Calculated properties

Al<sub>4</sub>Te<sub>2</sub>SeS in P3m1, same cell size and shape as Ga<sub>4</sub>Te<sub>2</sub>SeS | HSE06@PBE | theoretical band gap: 1.3 eV
In<sub>4</sub>Al<sub>2</sub>P<sub>3</sub>Sb<sub>3</sub> in Cm | PBEsol+D3(BJ) | theoretical band gap: 0.0 eV
Cd<sub>3</sub>Se<sub>2</sub>Te in P3m1, shear strain of +1.2% between the [1-100] and [11-20] directions | PBE (remark: doubtful: the gap is so narrow that the bands may be crossed or inverted) | theoretical band gap: 0.0 eV
TiTaNbN<sub>3</sub> in C2/m | SCAN | theoretical band gap: 0.0 eV
ZrSi<sub>2</sub>N<sub>4</sub> in R3m, biaxially strained by +3.6% in the (0001) plane, cell otherwise fixed | HSE06@PBE | theoretical band gap: 3.1 eV
MnCo in Amm2 | LDA | theoretical band gap: 0.0 eV
antiperovskite Cr3GaN in Pm-3m, -2.4% biaxial strain in the (001) plane | PBEsol | theoretical band gap: 0.0 eV
BaSn<sub>2</sub>PAs in P4mm | PBEsol | theoretical band gap: 0.0 eV
fluorite-type PtSn<sub>2</sub> in Fm-3m, (001)-plane biaxial strain: -1.6% | r2SCAN | theoretical band gap: 0.0 eV
TaVO<sub>5</sub> in Pm, 3 GPa | HSE06 | theoretical band gap: 2.2 eV
GaAl<sub>2</sub>P<sub>3</sub> in Cm, +4.5% [001] uniaxial strain, lateral dimensions fixed | PBE0@PBE | theoretical band gap: 2.8 eV
Cd<sub>2</sub>SSe in Cm, shear strain of +1.5% between the [100] and [010] directions | HSE06@PBE | theoretical band gap: 1.6 eV
Pb<sub>4</sub>SSe<sub>3</sub> in Pmm2 | rev-vdW-DF2 | theoretical band gap: 0.3 eV
zinc-blende gallium monoarsenide in F-43m | PBE | theoretical band gap: 0.1 eV; vs experimental value: band gap 1.42 eV (zincblende, 298 K)
hedenbergite (CaFeSi<sub>2</sub>O<sub>6</sub>), (100)-plane biaxial strain: +2% | RPBE | theoretical band gap: 0.2 eV
SnGe<sub>3</sub>O<sub>8</sub> in Cmmm | PBEsol | theoretical band gap: 1.2 eV
Ga<sub>5</sub>As<sub>3</sub>Sb<sub>2</sub> in Cm | PBE0 | theoretical band gap: 1.5 eV; vs experimental value: GaAs0.6Sb0.4 (alloy, F-43m): band gap 0.95 eV (298 K, E0 transition; flash-evaporated films and bulk samples, optical measurement)
zirconium nitride iodide, atomically thin sheet | WC | theoretical band gap: 0.7 eV
Hg2SeS in P-4m2 | B3LYP | theoretical band gap: 0.0 eV
In<sub>2</sub>Ga<sub>2</sub>SSe<sub>3</sub> in P3m1, biaxially strained by +2% in the (0001) plane, cell otherwise fixed | HSE06@PBE | theoretical band gap: 1.0 eV
half-Heusler HfNiSi, +0.75% [001] uniaxial strain | HSE06 | theoretical band gap: 0.9 eV
Tl2ZnTiS4 in C2/m, monoclinic | r2SCAN | theoretical band gap: 0.6 eV
Be2NiMgAl2 in Pm, at 12 GPa | PBE | theoretical band gap: 0.0 eV
HfPtS<sub>4</sub> in P2/m, biaxially strained by +3% in the (100) plane, cell otherwise fixed | optB86b-vdW | theoretical band gap: 0.7 eV